{"formula": "Pd2Si", "sg": "P-62m", "case": "interstitial Na", "xc": "r2SCAN", "partial charge on sodium from Bader analysis [e]": 0.76, "Na magnetic moment [μ_B]": 0, "defect relaxation volume [Å3]": 20.6, "d_min(Na-Pd) [Å]": 2.56, "d_min(Na-Si) [Å]": 2.75}
{"formula": "gallium(III) phosphide", "sg": "F-43m, No. 216", "case": "As substituting for Ga at the Ga core of a 90° Shockley partial, Burgers vector 1/6⟨112⟩, line along ⟨110⟩, glide plane (111), core structure: glide set, with the double-period reconstruction, one defect per 15.4 Å of line", "xc": "HSE06 on r²SCAN geometries", "remark": "the same calculation in r2SCAN missed its lab check in Si; includes the potential of a charged line, which depends on the cell", "dislocation binding energy with the Fermi level at the middle of the band gap, positive if attractive, defect charge +1 in the bulk and +2 at the dislocation core [eV]": 1.91, "binding energy to the dislocation in charge state +2 (positive = attractive) [eV]": 2.23, "binding energy to the dislocation in charge state +1 (positive = attractive) [eV]": 1.81}
{"formula": "bare Cu(111) slab", "case": "one impact of a neutral 25 eV O atom, normal incidence, impact parameters 0.71 and 1.90 Å to two top-layer Cu atoms, slab at 0 K, depth measured from the topmost host atom, positive inward", "xc": "r²SCAN molecular dynamics", "remark": "the total energy wasn't well conserved; one trajectory, not a mean", "kinetic energy (KE) of the bombarding particle after 20.6 fs [eV]": 12.14, "kinetic energy (KE) of the bombarding particle after 26 fs [eV]": 12.35, "kinetic energy (KE) of the bombarding particle after 30.9 fs [eV]": 13.87, "kinetic energy (KE) of the bombarding particle after 36 fs [eV]": 12.24, "kinetic energy (KE) of the bombarding particle after 46.4 fs [eV]": 11.17, "kinetic energy (KE) of the bombarding particle after 51.9 fs [eV]": 10.01}
{"formula": "(101) surface of α-cristobalite SiO2 with 4.9 Q³ silanols/nm²", "case": "band of the O-H stretch of weakly hydrogen-bonded OH bonded to Si (the lower in wavenumber of 2 such; one mode per cell) at the reacting site after the step O-MoOCl3* + H2O → O-MoOCl2(OH)* + HCl (earlier: MoOCl4 binds at O-H and loses Cl as HCl), 1.6 nm² surface cell", "xc": "r²SCAN+rVV10", "remark": "such values missed their lab check in r2SCAN+rVV10; the product may have lower forms; rough for a hydrogen-bonded group", "fundamental frequency in the Morse oscillator model [cm-1]": 3461}
{"formula": "lead zirconate titanate 50/50", "sg": "R3m, No. 160", "case": "Pd substitutional on Ti (Pd_{Ti})", "xc": "HSE06", "remark": "a charge may not be stable; a further charge may be stable", "maximum stable charge state, q_max [e]": 0.00}
{"formula": "a single Sn adatom on Re(0001)", "xc": "transition-state theory on RPBE with r²SCAN+rVV10's prefactor", "remark": "the same calculation in r2SCAN+rVV10 missed its lab check on barriers; only a scale, as the barrier is under 3 kT", "hopping rate per path in the easiest direction at 250 °C [s⁻¹]": 1.3e+11, "hopping rate per path in the easiest direction at 400 °C [s⁻¹]": 2.2e+11}
{"formula": "zirconium oxide", "sg": "P2_1/c, No. 14", "case": "baddeleyite, a < b < c, β = 99°, uniaxial tensile stress along [001]", "xc": "r2SCAN", "remark": "past the peak, where the crystal may have given way", "true axial stress σ_t under 8.4% tensile strain [GPa]": 15.0}
{"formula": "bilayer of H-WSeTe (Te-W-Se from the bottom) on H-WSeTe (Se-W-Te from the bottom) with its upper layer shifted 1/6 of the cell's long diagonal from AbA AcA stacking", "case": "sites lettered from the bottom, anions in capitals, AbA BaB is at 1/3", "xc": "r²SCAN+rVV10", "remark": "not checked against measurements", "energy relative to AbA BaB stacking [meV per unit cell]": 55.23, "distance from the top atomic plane of the lower layer to the bottom atomic plane of the upper layer [Å]": 3.983}
{"formula": "MoO2Cl2 on TiN(111) covered by a full layer of F at the positions the next N atoms would take", "case": "molecular adsorption, coverage 1.08 nm⁻²", "xc": "r²SCAN+rVV10", "remark": "partly dissociated, with a bond stretched by over 18%; an idealized termination; at best metastable, as a reacted form is lower in r2SCAN+rVV10; a bond of the surface opens", "shortest adsorbate–surface O–Ti distance [Å]": 1.97, "shortest adsorbate–surface Mo–F distance [Å]": 2.10, "largest change in Mo–O bond distance upon adsorption [Å]": 0.329, "largest change in Mo–Cl bond distance upon adsorption [Å]": 0.035}
{"formula": "hydroxylated monoclinic HfO2(-111) with terminal and bridging OH densities of 2.3 and 2.3 nm⁻² respectively", "case": "band of the umbrella of CH3 bonded to C (2 modes per cell) at the reacting site after the step O-H* + GaEt3 → O-GaEt2* + C2H6, 1.3 nm² surface cell", "xc": "rev-vdW-DF2", "remark": "not checked against measurements; the product may have lower forms", "out-of-plane IR intensity per cell [km/mol]": 0.5}
{"formula": "amorphous phase of In-Ga-Zn-O with 2:1:3 cation stoichiometry", "case": "Zn atom (bonded to 4 O; 3.01 Å from the defect) at two interstitial H from a split H2 (charge 0; as one H on metal and a hydroxyl; the metals nearest to either H are Zn at 1.7 Å, Zn at 1.8 Å, Zn at 2.2 Å, In at 2.6 Å and In at 2.8 Å)", "xc": "r2SCAN", "remark": "not checked against measurements; a learned potential made the glass; with the core hole its sign may differ", "initial-state Zn 1s core-level binding energy shift relative to the Zn average in the defect-free film [eV]": 0.05, "Zn 1s binding energy shift without final-state effects, relative to the same atom in the absence of the defect [eV]": 0.04}
{"formula": "clean (111) surface of palladium", "case": "surface Pd atom (bonded to 9 Pd, and to W of the adsorbate; 0.1 Å below the adsorbate-free surface's top heavy atom) beside reacted W(CO)6 (split into C5O5W (on Pd) and CO (on Pd)), at a coverage of 0.95/nm²", "xc": "r²SCAN ΔSCF on r²SCAN+rVV10 geometries", "remark": "its lab check passed, but had no case like this; other products may be lower", "Pd 3d5/2 BE (vs. E_F, one-point calibration to experiment) [eV]": 335.57, "Pd 3d5/2 chemical shift referenced to the substrate's own Pd 3d5/2 line [eV]": 0.49, "initial-state term of ΔE_B(Pd 3d5/2) relative to the substrate line [eV]": 0.24, "final-state component of the Pd 3d5/2 CLS (referenced to the substrate line) [eV]": 0.25}
{"formula": "hafnium orthosilicate", "sg": "I4_1/amd, No. 141", "case": "La substitutional on Hf paired with a Si-on-Hf antisite (La_{Hf}–Si_{Hf}), charge -2, spin 1/2, about C1 symmetry, nucleus: O with 1 Si at 1.63 Å and 1 Hf at 2.09 Å, 2.2 Å from the atom with the most spin", "xc": "HSE06", "remark": "the sign means little, as η is near 1", "quadrupolar coupling constant χ of oxygen-17 [MHz]": 3.20, "η_Q": 1}
{"formula": "solution-phase oxidation by HO2⁻ of the Si–Si linkage in Si(SiH3)(OH)2–SiH3 (a cluster mimicking silicon, with water as solvent)", "case": "etchant 1 mol dm⁻³, 1 additional explicit solvent water, stepwise oxidation", "xc": "ωB97M-V/C-PCM//B3LYP-D4", "remark": "this method missed its lab check; rough, as its top isn't a saddle; with so few waters the barrier may be far off", "activation free energy at 25 °C (largest rise from the reactants or any earlier minimum) [kJ/mol]": 20.1, "log10 of the pseudo-first-order Eyring rate constant per bond in s⁻¹ at 25 °C and 1 mol/L etchant": 9.3}
{"formula": "V2N", "sg": "P-31m", "case": "interstitial Ir", "xc": "r2SCAN", "remark": "not checked against measurements", "heat of solution of Ir from bulk iridium [eV]": 4.61}
{"formula": "exchange reaction SiH(OCH3)3(g) + BH3(g) → SiH2(OCH3)2(g) + BH2OCH3(g)", "xc": "transition-state theory with Eckart tunneling on r²SCAN-D4//ωB97X-D3(BJ)", "remark": "not checked against measurements; overstated, as the saddle lies below the reactants", "log10 k_HPL at 100 °C (k in cm³/molecule/s)": -13.3, "log10 k_HPL at 200 °C (k in cm³/molecule/s)": -13.5, "log10 k_HPL at 300 °C (k in cm³/molecule/s)": -13.6, "log10 k_HPL at 400 °C (k in cm³/molecule/s)": -13.7}
{"formula": "wurtzite-phase ZnO(0001) layer between two tantalum (110) contacts held at the same potential", "case": "8 cation planes, bcc Ta electrodes strained to the film, single domain", "xc": "r²SCAN+rVV10", "remark": "not checked against measurements", "minimum principal strain of the electrode matched to the film (tensile positive) [%]": -2.0, "higher principal misfit strain in the electrode fitted to the film (+ tensile, − compressive) [%]": 0.0}
{"formula": "Re/1H-NbS2 monolayer with one upper-face S monovacancy (one Re atom, no substrate)", "case": "at the site of strongest binding", "xc": "rev-vdW-DF2", "h above the central plane of the sheet [Å]": 1.13, "atoms-in-molecules (AIM) charge on Re [e]": 0.28, "μ_Re (Hirshfeld) [μ_B]": 0.00, "total magnetic moment [μ_B]": 0.0, "d_min(Re–S) [Å]": 2.38, "d_min(Re–Nb) [Å]": 2.51}
{"formula": "amorphous InGaZnO4 of low density (4.75 g/cm³)", "case": "O atom (neighbours In at 2.06 Å (which has 4 O), In at 2.16 Å (5 O), Zn at 2.16 Å (4 O), In at 2.34 Å (6 O); 2.42 Å from the defect) at an O vacancy (charge +2; the missing O was bonded to 2 In and 2 Zn; nearest metals Zn at 1.9 Å, Zn at 2.3 Å, In at 2.3 Å, In at 3.0 Å and Zn at 3.3 Å), 1 eV broadening, energy scale calibrated to ZnO's measured peak", "xc": "r²SCAN with a full core hole", "remark": "not checked against measurements; a learned potential made the glass; the structure isn't a minimum in HSE06; includes a lasting rearrangement of the glass", "maximum cross-section σ_max of the 1st of 2 O K-edge absorption peaks [Mb]": 1.01, "O K-edge XANES peak height (absolute cross section, 2nd of 2 peaks) [Mb]": 0.69}
{"formula": "amorphous In-Zn oxide (In:Zn = 5:1)", "case": "O atom (neighbours Zn at 1.99 Å (which has 4 O), In at 2.11 Å (6 O), In at 2.12 Å (5 O); 3.23 Å from the defect) at an O vacancy (charge 0; the missing O was bonded to 3 In and 1 Zn; nearest metals In at 2.0 Å, In at 2.2 Å, In at 2.5 Å, Zn at 3.3 Å and In at 3.5 Å), 1 eV broadening, energy scale calibrated to ZnO's measured peak", "xc": "LAK with a full core hole on r²SCAN geometries", "remark": "such values missed their lab check; a learned potential made the glass; it may ionize in a larger cell", "O K-edge absorption onset at a cross section of 0.25 Mb [eV]": 531.07, "center of gravity of the O K-edge absorption from 528 to 548 eV [eV]": 538.33, "X-ray absorption peak energy E_p (O K edge, 1st of 4 peaks) [eV]": 532.7, "O K-edge XAS peak position (peak 2 of 4) [eV]": 538.5, "O K-edge XANES peak position (peak 3 of 4) [eV]": 542.4, "energy of the 4th of 4 peaks in the oxygen K-edge X-ray absorption spectrum [eV]": 544.8}
{"formula": "amorphous Ga-Zn oxide (Ga:Zn = 1:1)", "case": "O atom (bonded to 2 Ga and 1 Zn; 2.61 Å from the defect) at an O vacancy holding one H (charge +1; as H on metal; the missing O was bonded to 1 Ga and 3 Zn; nearest metals Zn at 2.0 Å, Zn at 2.0 Å, Ga at 2.1 Å, Zn at 2.1 Å and Ga at 3.2 Å)", "xc": "r2SCAN", "remark": "not checked against measurements; a learned potential made the glass; without the cell's charged background, about 0.2 eV higher per unit of positive charge; with the core hole its sign may differ", "initial-state O 1s core-level binding energy shift relative to the O average in the defect-free film [eV]": 0.14, "O 1s binding energy shift without final-state effects, relative to the same atom in the absence of the defect [eV]": -0.05}
{"formula": "three-coordinated Ge defect (2 × Ge, 1 × O neighbors) near the interface of Ge(001) with GeO2", "case": "0.9 Å into the Ge from interface 1, total charge 0, reaction: Ge• + HF → Ge-F + H", "xc": "RPBE", "remark": "one path at one site in one model; a route with other bond changes is lower; an end point may not be fully relaxed; more than one step, with one saddle converged; the path dips below its start; not checked against measurements", "E_TS − E_IS [eV]": 1.62}
{"formula": "isolated AlN(10-10) slab of 6 cation planes built from the P6_3mc wurtzite phase", "case": "3×2, bare, 1 Y for Al per cell (92 Å²), dopants in the cation layer just beneath the outermost one", "xc": "r²SCAN+rVV10", "remark": "not checked against measurements", "solution energy (taking up rock-salt YN and giving off wurtzite AlN) [eV per Y]": 1.789, "change in vacuum-level offset upon doping (face nearer the dopants minus far face) [eV]": -0.25}
{"formula": "Si(100)-(2×1):Cl with one Cl on each dimer atom", "case": "etch step (*Si)2(*SiCl)SiCl + Cl(g) → (*Si)(*SiCl)SiCl2 + *Si• (Cl• breaking the Si-Si back bond), 1.18 nm² supercell", "xc": "HSE06-D3(BJ)//r²SCAN+rVV10", "remark": "not checked against measurements; without the halogen atom's spin-orbit coupling", "adsorption energy of the unreacted molecule (negative = exothermic) [eV]": -0.15}
{"formula": "corundum (aluminium oxide)", "case": "C substitutional on O paired with a N substitutional on O (C_{O}–N_{O}), global-minimum configuration found for each charge state", "xc": "r2SCAN", "remark": "the spin is unsure; the supercell may bias an open shell's anisotropy; not checked against measurements", "lowest principal elastic dipole moment at charge +1 and E_F = E_v (positive sign: defect expands the lattice) [eV]": 3.4, "median eigenvalue of P_ij for q = +1 and E_F = E_v (positive = lattice expansion) [eV]": 12.5, "P_max(q = +1, E_F = E_VBM), largest eigenvalue of the elastic dipole tensor (positive = expansion) [eV]": 18.2}
{"formula": "zinc-blende boron monophosphide", "sg": "F-43m, No. 216", "case": "W substitutional on B (W_{B}), charge-neutral paramagnetic centers with 1 unpaired electron, N_def = 1×10^20 cm^-3", "xc": "r²SCAN + T-matrix and Boltzmann transport", "remark": "this method missed its lab check; leaves out scattering by the defect's spin or reorientation; rough, as its electronic state depends on the k-points; the force constants are rough; sensitive to a small gap between the defect's levels", "suppression of the phonon thermal conductivity at 300 K [%]": 78, "thermal resistivity increment ΔW (300 K) [m K/kW]": 7.5}
{"formula": "thermal ALD of ZrSi2 on Si-terminated ZrSi2(021) (axes c < a < b) from Zr(N(CH3)2)4, then SiH3CH3", "case": "doses: 10 Pa for 2 s then 100 Pa for 10 s, with 5 s purges", "xc": "a mean-field microkinetic model on optB88-vdW//rev-vdW-DF2 (worse than guessing on published processes)", "remark": "this model missed its lab check; growth from the precursor alone may be false; the model has no sink for the precursor's carbon, so any that stays limits growth; saturation is unsure, as dense layers rebuild the surface; no growth of ZrSi2, with solid C favoured; that may be false, as this functional puts deposition too far uphill; the precursor alone deposits more if its residues can form a compound; not yet steady", "net growth per cycle (GPC) of Si at 400 °C [atoms/nm²]": 0.00, "net growth per cycle (GPC) of Zr at 400 °C [atoms/nm²]": 0.0085}
{"formula": "the reaction Ti(N(CH3)2)3(Cp)* → Ti(N(CH3)2)3* + (Cp)* on Si-terminated C54-TiSi2(111) precovered with 8.8 Si per nm²", "case": "1.82 nm² cell", "xc": "RPBE//rev-vdW-DF2", "remark": "the search may have missed a lower arrangement of the layer; the reactant is unbound in this method, so this means little", "activation energy from the adsorbed reactant [eV]": 1.11}
{"formula": "gaseous SnF2I", "case": "name: difluoroiodotin", "xc": "binary-encounter-Bethe (BEB) theory on G0W0 levels//ωB97X-D3(BJ)", "remark": "not checked against measurements", "incident electron energy at maximum ionization cross section [eV]": 72}
{"formula": "In-Zn-O in the amorphous phase (In:Zn at. ratio 1:3)", "case": "O atom (bonded to 2 In and 2 Zn; to 3 In and 1 Zn without the defect; 3.83 Å from the defect) at an O vacancy holding one H (charge -1; as H on metal; the missing O was bonded to 2 In and 1 Zn; nearest metals Zn at 1.9 Å, In at 2.1 Å, In at 2.2 Å, Zn at 2.6 Å and Zn at 2.9 Å)", "xc": "HSE06 on r²SCAN geometries", "remark": "such values missed their lab check; a learned potential made the glass; it may ionize in a larger cell; metals trap two of the electrons, and in HSE06 such forms are almost never as stable as charge +1", "¹⁷O NMR quadrupolar coupling parameter C_Q [MHz]": 0.99}
{"formula": "wurtzite aluminium nitride", "case": "Be substitutional on Al paired with a N vacancy (Be_{Al}–V_{N}), charge -1, spin 1/2, about Cs symmetry, nucleus: N with 4 Al at 1.86 to 1.94 Å, 4.78 Å from the atom with the most spin, mean of 2 alike", "xc": "r²SCAN on HSE06 geometries", "remark": "in a test radical the isotropic part was over 25% off the all-electron value", "¹⁴N Fermi contact hyperfine constant [MHz]": 27.2, "¹⁴N anisotropic hyperfine constant b (A∥ = a + 2b) [MHz]": 2.03}
{"formula": "hexagonal boron nitride", "case": "O substitutional on N paired with a B vacancy (O_{N}–V_{B}), at the measured lattice, charge 0, spin 1, about C2v symmetry, nucleus: B with 3 N at 1.40 to 1.45 Å, 1.4 Å from the atom with the most spin, mean of 2 alike", "xc": "r²SCAN on HSE06 geometries", "C_Q(¹¹B) [MHz]": 3.52, "∫(ρ↑ − ρ↓) dV over the atom's Voronoi cell [electrons]": 0.001}